compound & symmetry & case & measured & method & result \\
\hline
BeO & P42/mnm & +4.5% uniaxial strain along [100], other dimensions held & unstrained BeO (P63mc): refractive index 1.724 (at 589 nm); unstrained BeO (wurtzite, P63mc): exciton binding energy 175 meV & HSE06+BSE & binding energy of the lowest zero-momentum exciton 0.709 eV; lowest dipole-allowed exciton energy 8.103 eV; real part of the complex refractive index at 589 nm with excitonic effects 1.759 \\
cesium copper carbide CsCuC₂ & P4₂/mmc & -0.75% strain applied along the [110] axis & - & HSE06+BSE & binding energy of the lowest zero-momentum exciton 0.711 eV \\
NaH2N & P21/m & - & - & G0W0+BSE & binding energy of the lowest zero-momentum exciton 0.852 eV; lowest dipole-allowed exciton energy 4.387 eV; real part of the complex refractive index at 589 nm with excitonic effects 1.686 \\
sodium aluminum sulfide NaAlS₂ & I4̄2d & constrained to the AgAlS₂ lattice & - & HSE06+BSE & binding energy of the lowest zero-momentum exciton 0.575 eV; lowest dipole-allowed exciton energy 4.736 eV; real part of the complex refractive index at 589 nm with excitonic effects 2.125 \\
alpha-MgCl₂ & R3̄m & - & refractive index 1.675 (at 589 nm) & HSE06+BSE & binding energy of the lowest zero-momentum exciton 0.623 eV; lowest dipole-allowed exciton energy 6.428 eV; real part of the complex refractive index at 589 nm with excitonic effects 1.827 \\
Li2O & Fm-3m & -4.5% biaxial strain in the (110) plane, other dimensions held & unstrained Li2O (antifluorite (C1), Fm-3m): refractive index 1.644 (at 589 nm) & HSE06+BSE & binding energy of the lowest zero-momentum exciton 1.022 eV; lowest dipole-allowed exciton energy 6.774 eV; real part of the complex refractive index at 589 nm with excitonic effects 1.808 \\
Cs₃SeO₄F & P4̄3m & - & - & HSE06+BSE & binding energy of the lowest zero-momentum exciton 2.389 eV; real part of the complex refractive index at 589 nm with excitonic effects 1.651 \\
cesium gold oxide CsAuO & Cmcm & - & - & HSE06+BSE & binding energy of the lowest zero-momentum exciton 0.890 eV \\
ScAl5N6 & P31m & - & - & HSE06+BSE & binding energy of the lowest zero-momentum exciton 0.409 eV; lowest dipole-allowed exciton energy 4.843 eV; real part of the complex refractive index at 589 nm with excitonic effects 2.272 \\
cubic ZnO₂ & - & - & - & HSE06+BSE & binding energy of the lowest zero-momentum exciton 1.113 eV; lowest dipole-allowed exciton energy 3.531 eV; real part of the complex refractive index at 589 nm with excitonic effects 1.918 \\
Li₇O₂Cl₃ & I4/mmm & - & - & HSE06+BSE & binding energy of the lowest zero-momentum exciton 0.828 eV; lowest dipole-allowed exciton energy 6.079 eV; real part of the complex refractive index at 589 nm with excitonic effects 1.874 \\
Hf₂ZrSiO₈ & I4̄2m & constrained to the Hf₂ZrGeO₈ lattice & - & HSE06+BSE & binding energy of the lowest zero-momentum exciton 0.803 eV; real part of the complex refractive index at 589 nm with excitonic effects 2.149 \\
zirconium hafnium oxide Zr₃HfO₈ & I4̄2m & - & - & HSE06+BSE & binding energy of the lowest zero-momentum exciton 0.345 eV; lowest dipole-allowed exciton energy 5.562 eV; real part of the complex refractive index at 589 nm with excitonic effects 2.266 \\
aluminum niobium oxide AlNbO₄ & I4̄m2 & - & - & HSE06+BSE & binding energy of the lowest zero-momentum exciton 0.526 eV; lowest dipole-allowed exciton energy 2.646 eV; real part of the complex refractive index at 589 nm with excitonic effects 2.305 \\
silver zinc fluoride AgZnF₃ & Pm3̄m & constrained to the KZnF₃ lattice & - & HSE06+BSE & binding energy of the lowest zero-momentum exciton 1.701 eV; real part of the complex refractive index at 589 nm with excitonic effects 1.652 \\
Ca₃AlGa₂Si₂TaO₁₄ & C2 & - & - & HSE06+BSE & binding energy of the lowest zero-momentum exciton 1.284 eV; lowest dipole-allowed exciton energy 4.840 eV; real part of the complex refractive index at 589 nm with excitonic effects 1.881 \\
scheelite-type CaMoO₄ & I4₁/a & uniaxial ε_[001] = +2%, ε⊥ = 0 & unstrained CaMoO4 (powellite, tetragonal, I41/a): refractive index 1.974 (at 589 nm) & HSE06+BSE & binding energy of the lowest zero-momentum exciton 1.434 eV; lowest dipole-allowed exciton energy 3.819 eV; real part of the complex refractive index at 589 nm with excitonic effects 2.092 \\
lithium calcium iodide Li₂CaI₄ & C2/m & - & - & G0W0+BSE & binding energy of the lowest zero-momentum exciton 1.038 eV; lowest dipole-allowed exciton energy 5.724 eV; real part of the complex refractive index at 589 nm with excitonic effects 1.863 \\
magnesium carbide MgC₂ & P4₂/mnm & -0.5% biaxial strain parallel to (001) & - & HSE06+BSE & binding energy of the lowest zero-momentum exciton 0.474 eV; real part of the complex refractive index at 589 nm with excitonic effects 2.109 \\
zirconium molybdenum oxide ZrMo₂O₈ & Pmn2₁ & +2% strain applied along the [001] axis & - & HSE06+BSE & binding energy of the lowest zero-momentum exciton 1.290 eV; lowest dipole-allowed exciton energy 3.599 eV; real part of the complex refractive index at 589 nm with excitonic effects 2.055 \\
MgTeO₄ & I4̄ & - & - & HSE06+BSE & binding energy of the lowest zero-momentum exciton 2.938 eV; lowest dipole-allowed exciton energy 3.000 eV \\
barium strontium tungsten oxide BaSrW₂O₈ & I4̄m2 & - & - & HSE06+BSE & binding energy of the lowest zero-momentum exciton 2.098 eV; lowest dipole-allowed exciton energy 4.420 eV; real part of the complex refractive index at 589 nm with excitonic effects 1.832 \\
LiBO2 & C2/c & - & - & HSE06+BSE & binding energy of the lowest zero-momentum exciton 1.544 eV; real part of the complex refractive index at 589 nm with excitonic effects 1.591 \\
KNa₂POS₃ & Cm & - & - & HSE06+BSE & binding energy of the lowest zero-momentum exciton 1.185 eV; real part of the complex refractive index at 589 nm with excitonic effects 2.069 \\